Calculated properties

Task: estimate the r²SCAN+rVV10 result for a B atom (in B2H5; bonded to 3 H and B, and to Si and Co of the surface) of reacted B2H6 (split into B2H5 (on Co and Si) and H (on Co)) on pristine CoSi2(111) terminated by a complete Si–Co–Si triple layer (areal coverage of 0.91 per square nanometer) (remark: other products may be lower).
Answer: boron–hydrogen bond length 1.32 Å, r(B-B) 1.74 Å, B–Si bond length to the surface 1.98 Å, B–Co bond length to the surface 2.08 Å and perpendicular height above the outermost heavy atom of the adsorbate-free substrate 1.5 Å

Q: What does r²SCAN+rVV10 give for a B atom (in BH2; bonded to 2 H, and to 4 Mo of the surface) of the adsorbed product of the step BH3 → BH2* + H* on clean Mo(110) (areal coverage of 0.89 per square nanometer) (remark: the product may have lower forms)?
A: The boron–hydrogen bond length is 1.24 Å, the minimum adsorbate–substrate bond length d(B–Mo) is 2.14 Å, the maximum B–Mo bond distance to the substrate is 2.67 Å and the perpendicular height above the outermost heavy atom of the adsorbate-free substrate is 1.5 Å.